Calculated properties

* CsKC2 (Pnma), (010) surface, 8.8 Å film: DFT-r2SCAN surface formation energy 0.3 J/m^2